Simulation summary

We ran r2SCAN on HSE06 geometries on Al on Hf's site next to interstitial Cu in monoclinic HfO2 [P21/c] (charge +3, spin 1/2, about C1 symmetry, nucleus: O with 1 Cu at 1.80 Å, 1 Al at 2.18 Å and 2 Hf at 2.23 to 2.36 Å, 2.61 Å from the atom with the most spin) and found that its ¹⁷O quadrupole coupling constant is -6.69 MHz and its Voronoi atomic spin population ρ is 0.035 electrons.
When N on O's site next to N on O's site in monoclinic ZrO2 [P21/c] (charge -1, spin 1/2, on the O site with 4 Zr at a mean 2.21 Å and the O site with 4 Zr at a mean 2.21 Å, about Ci symmetry, nucleus: O with 4 Zr at 2.15 to 2.30 Å, 2.79 Å from the atom with the most spin, mean of 2 alike) is calculated with DD-PBE0 on HSE06 geometries (remark: this charge is never the stable one; the sign means little, as η is near 1), the ¹⁷O quadrupole coupling constant is 0.66 MHz.